{"compound": "alpha-aluminum hydride", "system": "under an applied pressure of 15 GPa", "method": "DFT-PBEsol", "lowest optical phonon at the zone centre (negative if imaginary) [cm⁻¹]": 291.1, "mean electronic relative permittivity": 6.003, "long-wavelength refractive index (mean over directions)": 2.450, "birefringence (extraordinary less ordinary index)": -0.043}
{"compound": "ScCoCuSn", "space_group": "F-43m, no. 216", "method": "PET-OMat-S (machine-learned potential)", "lowest optical phonon at the zone centre (negative if imaginary) [cm⁻¹]": 108.3}
{"compound": "RbAg2PS4", "space_group": "I-42m, no. 121", "method": "DFT-PBEsol", "lowest optical phonon at the zone centre (negative if imaginary) [cm⁻¹]": 27.14, "mean electronic relative permittivity": 6.259, "long-wavelength refractive index (mean over directions)": 2.502}
{"compound": "TiNi3", "space_group": "R-3m, no. 166", "method": "PET-OMat-S (machine-learned potential)", "lowest optical phonon at the zone centre (negative if imaginary) [cm⁻¹]": 129.7}
{"compound": "V2CoAl", "space_group": "Immm", "method": "PET-OMat-S (machine-learned potential)", "lowest optical phonon at the zone centre (negative if imaginary) [cm⁻¹]": 185.1}
{"compound": "ZrNbO4", "space_group": "Pmmm", "method": "SevenNet-0 (machine-learned potential)", "lowest optical phonon at the zone centre (negative if imaginary) [cm⁻¹]": 27.72}
{"compound": "TiCo7", "space_group": "P-6m2, no. 187", "method": "PET-OMat-S (machine-learned potential)", "lowest optical phonon at the zone centre (negative if imaginary) [cm⁻¹]": 115.0}
{"compound": "ZnSnSe3", "space_group": "R-3, no. 148", "method": "MACE-MPA-0 (machine-learned potential)", "lowest optical phonon at the zone centre (negative if imaginary) [cm⁻¹]": 49.93}